Ba3SiI2 (Immm) was studied in WC, where its density of states within about 0.2 eV of the Fermi energy equals 0.252 states/eV per atom.
Within r2SCAN-L, CuIn2Bi (R3m) (+2.4% biaxial strain in the (0001) plane, other dimensions held) is found to have a density of states within about 0.2 eV of the Fermi energy of 0.441 states/eV per atom and an average v_F of 8.758 10⁵ m/s.
monoclinic Al2S3Se3Zr2 (Pm) was studied in HSE06, where its density of states within about 0.2 eV of the Fermi energy equals 0.240 states/eV per atom.
Within PBEsol, rhombohedral intermetallic Ni2CuAl4 (R-3m) is found to have a density of states within about 0.2 eV of the Fermi energy of 0.346 states/eV per atom.
PdInSb4 (P4/mmm) was studied in PBEsol, where its density of states within about 0.2 eV of the Fermi energy equals 0.445 states/eV per atom.
Within rMS-RPBEl, tetragonal intermetallic La3Mg4Y (P4/mmm) is found to have a density of states within about 0.2 eV of the Fermi energy of 0.978 states/eV per atom.
HfCo2NiGe2 (P-4m2) was studied in r2SCAN, where its density of states within about 0.2 eV of the Fermi energy equals 1.029 states/eV per atom.
Within PBEsol, tetragonal intermetallic CrAl3 (I4/mmm) (+2% strain along [001], no Poisson relaxation) (remark: not the ground state) is found to have a density of states within about 0.2 eV of the Fermi energy of 0.447 states/eV per atom, a DOS spin polarization near E_F of 13.78 %, a largest atomic spin magnetic moment of 2.140 μB, a MCA energy (positive for easy-axis anisotropy) of 0.008 meV/atom, a K_u of 0.090 MJ/m³ and an orbital magnetic moment of the most magnetic element of -0.007 μB.